| Formula | Symmetry | System | Theory | Remark | Result |
|---|---|---|---|---|---|
| La-substituted Pbca ZrO$_2$ (antipolar orthorhombic), La/(all cations) = 12.5%, compensating O vacancy site fraction = 3.12% | - | zero pressure, one Zr$_{28}$La$_4$O$_{62}$ SQS | DFT (r2SCAN) | not checked against measurements | shortest edge of the pseudocubic cell 5.147 Å; middle edge of the pseudocubic cell 5.203 Å; longest edge of the pseudocubic cell 5.272 Å |
| the gas-phase dissociation IF2 → IF + F | - | - | B2GP-PLYP-D3(BJ)//ωB97X-D3(BJ) | not checked against measurements | bond dissociation energy at 0 K 2.06 eV |
| bare TiN(100) | - | bis(ethylcyclopentadienyl)ruthenium adsorbed on a full inhibitor layer of bis(dimethylamino)dimethylsilane (bound by SiMe2(NMe2)2 → SiC4H12N* + C2H6N*; 1.1 per nm²), less one molecule per cell,, 1.78 nm² cell | r2SCAN+rVV10 | - | shortest distance from the molecule's H to the surface's Ti 2.40 Å; height of the precursor's Ru above the undisturbed layer's top heavy atom 1.8 Å; net Bader charge of the adsorbed molecule -0.06 e |
| Ga vacancy close to the interface between an amorphous Al$_2$O$_3$ layer and the amorphous InGa$_3$Zn$_2$O$_8$ beneath it | - | a-InGa$_3$Zn$_2$O$_8$ side of interface 1, d = 2.2 Å | HISS | one site in one model; a metastable level in HSE06; the defect moves or rebonds away from this site; the same calculation in HSE06 missed its lab check | transition level above valence band of amorphous InGa3Zn2O8 (-2/-3) 2.06 eV |
| decomposition of adsorbed Al(CH$_3$)Cl to adsorbed AlCl and adsorbed CH$_3$ on Al/Ir-terminated IrAl(110) | - | - | rev-vdW-DF2 | this method missed its lab check; no saddle was found on the path | energy of the proposed path's top above the adsorbed reactant 0.36 eV |
| zinc-blende AlP | #216 | C dopant on an Al site, defects of charge +1 at 1 × 10²⁰ cm⁻³, no scattering by free electrons or holes | HSE06 (partly with r2SCAN force constants) + T-matrix and Boltzmann transport | the same calculation in r2SCAN missed its lab check on dopants that give free carriers; the defect's scattering is probably a little low | lattice thermal conductivity at 200 K 97.2 W/(m K); lattice thermal conductivity at 400 K 48.1 W/(m K); lattice thermal conductivity at 600 K 32.9 W/(m K) |
| bare W(110) as against amorphous SiO$_2$ with 4.1 × 10¹⁴ OH/cm² | - | initial uptake of tris(tert-butoxy)(hydroxy)silane with no inhibitor, p$_{precursor}$ = 10 Pa | transition-state theory on rev-vdW-DF2//r2SCAN+rVV10 (no better than guessing on published processes) | this method missed its lab check on sticking probabilities; first steps on ideal surfaces, not a film's selectivity; one patch of a glass that a learned potential made; the limits are for a further step that takes 1 s or no time; the slab has a lower form; this approach missed its lab check on selectivity | lower limit of log10 of the uptake rate on W(110) over that on SiO2 (150 °C) 0.0; lower limit of log10 of the uptake rate on W(110) over that on SiO2 (250 °C) 5.5; lower limit of log10 of the uptake rate on W(110) over that on SiO2 (350 °C) 5.8; upper limit of log10 of the uptake rate on W(110) over that on SiO2 (150 °C) 5.4; upper limit of log10 of the uptake rate on W(110) over that on SiO2 (250 °C) 7.8; upper limit of log10 of the uptake rate on W(110) over that on SiO2 (350 °C) 7.7 |
| amorphous InGaZnO4 | - | O atom (bonded to 2 In and 2 Ga; 2.79 Å from the defect) at an O vacancy (charge +2; the missing O was bonded to 1 In, 1 Ga and 1 Zn; nearest metals Ga at 2.3 Å, In at 2.5 Å, Zn at 2.7 Å, Ga at 2.7 Å and Ga at 3.2 Å) | DFT (r2SCAN) | not checked against measurements; a learned potential made the glass; without the cell's charged background, about 0.2 eV higher per unit of positive charge; with the core hole its sign may differ | initial-state O 1s binding-energy shift (relative to its element's mean in the defect-free film) 1.12 eV; initial-state O 1s binding-energy shift (relative to the same atom without the defect) 0.50 eV |
| appearance of S⁺ from gas-phase SF under electron impact (co-products: F + 2 e⁻) | - | - | r2SCAN-D4//ωB97X-D3(BJ) | not checked against measurements | thermochemical threshold energy at 0 K 14.09 eV |
| gaseous CoCl2(NH3) | - | name: amminedichlorocobalt | B2GP-PLYP-D3(BJ)//ωB97X-D3(BJ) | not checked against measurements | vertical ionization energy 9.60 eV; adiabatic ionization energy 9.26 eV; vertical electron affinity 1.57 eV; adiabatic electron affinity (the anion is in loosely held pieces) 1.83 eV; anion vertical detachment energy (the anion is in loosely held pieces) 3.00 eV |
| interstitial hydrogen in amorphous indium zinc oxide (In:Zn = 1:3) | - | - | DD-PBE0 + transition-state theory with r2SCAN prefactors | a learned potential made the glass; the activation energy is too high, to judge by measurements | standard deviation over samples of the activation energy of the defect's diffusivity (charge +1, 100 to 400 °C) 0.20 eV |
| interstitial O in amorphous In-Ga-Zn oxide (In:Ga:Zn = 2:1:2) | - | at a site where it rests at charge 0 as a peroxide ion, with O bonded to Ga at 2.12 Å, In at 2.23 Å, and O bonded to Ga at 1.94 Å, Zn at 1.97 Å | DD-PBE0 | a learned potential made the glass; not checked against measurements, and a related check on crystals missed; a single hole may be bound too weakly; one site in one model | transition level below conduction band (0/-1) 0.60 eV; transition level below conduction band (-1/-2) 1.47 eV; transition level above valence band (0/-1) 2.61 eV; transition level above valence band (-1/-2) 1.75 eV |